Calculated properties

When the monoclinic CuSnBiTe3 (010) surface (space group P21/m) (8.5 Å slab) is calculated with HSE06, the electron affinity is 3.83 eV.

We ran PET-MAD-S 1.6 (machine-learned potential) on the CrB-type ScSi (100) surface (9.9 Å slab) and found that its surface energy is 1.92 J/m2.

We ran r²SCAN on a neutral N interstitial in MgSc2Zn (space group P4mm) (32-atom cell) and found that its largest shift of a host atom is 0.248 Å.

We ran PBEsol on a (110)-oriented film of Ta2S3 (around 11 Å in thickness) and found that its lattice constant a is 6.978 Å, its lattice constant b is 8.737 Å, its mean distance to the nearest neighbour is 2.375 Å and its height between the outermost atoms is 10.59 Å.

We ran AK13 on monoclinic GaAl2In2BP6 (space group Cm) and found that its hole mass (harmonic mean over directions) is 0.444 m_e.

When a substitutional Zr impurity at the Nb site in trigonal Mg3Nb6O11 (space group P-3m1) (site fraction 1/12) is calculated with r²SCAN+D3(BJ), the net spin moment of the cell is 1 μB and the largest spin moment on one atom is 0.094 μB.

We ran r²SCAN+D3(BJ) on hexagonal LaFI2 (space group P63/mmc) and found that its lattice constant a is 4.283 Å, its lattice constant c is 15.74 Å, its density is 5.469 g/cm³, its mean distance to the nearest neighbour is 2.899 Å and its mean spacing of the layers is 7.869 Å.

When a neutral Sb antisite on the In site (site 3 of 4) in monoclinic ordered In0.5Al0.5As0.625Sb0.375 (space group Cm) (supercell size: 32 atoms) is calculated with r²SCAN, the mean outward shift of the defect site's first shell of neighbours is 0.117 Å and the largest shift of a host atom is 0.153 Å.

We ran HISS+SOC on tetragonal In2TeS4 (space group I4/m) and found that its calculated smallest direct gap is 3.065 eV.

We ran HSE06 on the tetragonal AgBiOSe (101) surface (space group P4/nmm) (11.0 Å slab) and found that its ionization potential is 5.28 eV.

We ran PBEsol on tetragonal CeCo2Ge2 (space group I4/mmm) and found that its lattice constant a is 4.006 Å, its lattice constant c is 9.842 Å, its density is 8.481 g/cm³, its mean distance to the nearest neighbour is 2.477 Å and its shortest distance between two atoms is 2.318 Å. As measured, it has a = 4.071, c = 10.17 Å (CeAl2Ga2 type).

We ran r²SCAN+SOC on a neutral La monovacancy (site 2 of 3) in monoclinic SrMg6La5 (space group C2/m) (24-atom supercell, referenced to the pure elements) (remark: doubtful: it includes the strain energy of another functional's geometry) and found that its formation energy is 1.78 eV.

When monoclinic GaBAl3N5 (space group Cm) is calculated with MS-B86bl (remark: doubtful: the cell and its end members may not have kept one structure), the energy of mixing from Ga2Al3N5 and B2Al3N5 in the Imm2 structure is 34.98 meV/atom.

When the (11-20) surface of RbK4CuSb2 (space group R-3m) (11.8 Å film) is calculated with LDA, the electron affinity is 1.80 eV.

When a neutral Mn interstitial in InMnVF6 (space group P312) (27-atom cell, from the pure elements) is calculated with mBEEF (remark: doubtful: it includes the strain energy of another functional's geometry), the formation energy is 0.29 eV.

We ran PBEsol on monoclinic Mg4Au6InHg (space group P2/m) and found that its calculated band gap is 0.00 eV.